DFT results

PdIrGe(100) surface (P4/nmm), film thickness 7.7 Å by SevenNet-l3i5 (machine-learned potential) -> surface energy 1.2 J/m2
Bi2O2Te (bismuth oxytelluride) (I4/mmm), (101)-oriented surface, film thickness 11.5 Å by PBEsol (remark: doubtful: it includes the strain energy of another functional's geometry) -> surface energy 0.5 J/m2
Ti5MoN6 (C2/m), (100) surface, 8.9 Å film by r²SCAN -> surface energy 2.8 J/m2
L12 Ti3Au(111) surface, film thickness 7.0 Å by PBE -> surface energy 1.8 J/m2
LaPtGe (I41md), (110) surface, 7.6 Å film by PBE -> surface energy 1.0 J/m2
Pt2LaGeSi(010) surface (Pmm2), film thickness 10.8 Å by PET-OMat-S (machine-learned potential) -> surface energy 0.9 J/m2
ordered W0.5Mo0.5Si2(100) surface (Cmmm), film thickness 4.6 Å by PBE -> surface energy 2.2 J/m2
CSi7(11-20) surface (P3m1), film thickness 3.6 Å by WC -> surface energy 0.9 J/m2
beta-trigermanium tetranitride(0001) surface (P6_3/m), film thickness 7.7 Å by PBE (remark: doubtful: it includes the strain energy of another functional's geometry) -> surface energy 1.9 J/m2
Ni2Co(0001) surface (P-3m1), film thickness 12.0 Å by vdW-DF (remark: doubtful: it includes the strain energy of another functional's geometry) -> surface energy 1.9 J/m2
WNb(100) surface (Cmmm), film thickness 6.4 Å by PBEsol -> surface energy 3.8 J/m2
NiPtGe2(100) surface (Pmn2_1), film thickness 5.4 Å by PET-MAD-S 1.6 (machine-learned potential) -> surface energy 1.4 J/m2
In3PAsSb(100) surface (Imm2), film thickness 6.5 Å by LDA -> surface energy 0.7 J/m2
ScYN2(110) surface (P4/mmm), film thickness 7.0 Å by AM05 (remark: doubtful: it includes the strain energy of another functional's geometry) -> surface energy 1.1 J/m2
AlNbTiC(11-20) surface (P-3m1), film thickness 6.1 Å by PBE (remark: doubtful: it includes the strain energy of another functional's geometry) -> surface energy 2.5 J/m2
low quartz (silicon(IV) oxide), (0001)-oriented surface, film thickness 7.3 Å by MACE-MPA-0 (machine-learned potential) -> surface energy 2.2 J/m2 [measured: SiO2 (quartz, P3121): mean surface energy 0.78 J/m² (powder)]
Pb4S2SeTe(11-20) surface (R3m), film thickness 4.4 Å by PET-OMAD-S (machine-learned potential) -> surface energy 0.3 J/m2
GaAl5Sb6(010) surface (Cm), film thickness 19.8 Å by PBE -> surface energy 0.6 J/m2
AlMg(10-10) surface (R-3m), film thickness 3.5 Å by PBEsol -> surface energy 0.9 J/m2
ZnSiP2 (zinc silicon diphosphide) (R3m), (11-20)-oriented surface, film thickness 5.7 Å by PBEsol -> surface energy 0.8 J/m2
ordered CdS0.2Te0.8(11-20) surface (R3m), film thickness 8.9 Å by LDA -> surface energy 0.3 J/m2
In2AlNAs2 (Imm2), (100) surface, 3.8 Å film by PBE -> surface energy 0.3 J/m2
theta-aluminum(III) oxide(001) surface, film thickness 16.4 Å by rigid-ion Morse (force field) -> surface energy 2.5 J/m2 [measured: Al2O3 (phase not stated): mean surface energy 0.905 J/m² (face)]
GaAl4Sb5 (R3m), (11-20) surface, 6.5 Å film by MACE-MPA-0+D3(BJ) (machine-learned potential) -> surface energy 0.7 J/m2